Simulation summary

Re2RuB6 [Cmcm], (021) face by r²SCAN -> work function 5.28 eV
Fe4N [I4/mmm], (112) face by r²SCAN -> work function 5.11 eV
MnIrSn [Cmcm], (010) face by r²SCAN -> work function 4.88 eV
MnAl2CrN4 [I-4], (110) face by r²SCAN -> work function 4.01 eV
K2Zn2As2Br [I4/mmm], (105) surface by r²SCAN -> work function 4.06 eV
Mg3GeBr3 [Pm-3m], (221) face by GGA-PBEsol -> work function 4.63 eV
NaGeTe2 [P2/m], (001) surface by r²SCAN -> work function 3.41 eV
Hf2ZrN [Cmmm], (010) face by r²SCAN -> work function 3.52 eV
CaPb5 [P-3m1], (10-11) face by r²SCAN -> work function 3.74 eV
W5Al3 [P4/mmm], (111) surface by r²SCAN -> work function 4.79 eV
rocksalt SiC, (331) face by r²SCAN -> work function 4.20 eV [observed: SiC (6H, P63mc): work function = 4.7 eV (300 K, n-type)]
LiRh2Ga3 [P-3m1], (0001) surface by GGA-PBEsol -> work function 3.48 eV